First-principles data

1. hydroxylated alpha-Al2O3 (0001) surface with 15.3 bridging OH groups per square nanometre, reaction O-H* + O-GaMe2* → (O)2GaMe* + CH4 (later ligand exchange; following O-H* + GaMe3 → O-GaMe2* + CH4; the grafted Ga is bonded to one O and one OH of the surface), 1.37 nm² cell: r2SCAN+rVV10 R(H-C) in the transition-state geometry, new bond 1.29 Å, TS bond length of the O–H bond that is cleaved 1.36 Å, TS bond length of the Ga–C bond that is cleaved 2.31 Å, lower bound on ν‡ (imaginary mode, absolute value) 964 1/cm
2. amorphous SiO2 with 4.1 OH/nm², reaction O-H* + O-AlMe2* → (O)2AlMe* + CH4 (later ligand exchange; following O-H* + AlMe3 → O-AlMe2* + CH4; the grafted Al is bonded to one O and one OH of the surface), 1.45 nm² cell: r2SCAN+rVV10 (remark: one patch of a glass that a learned potential made) R(H-C) in the transition-state geometry, new bond 1.69 Å, TS bond length of the O–H bond that is cleaved 1.06 Å, TS bond length of the Al–C bond that is cleaved 2.06 Å, lower bound on ν‡ (imaginary mode, absolute value) 288 1/cm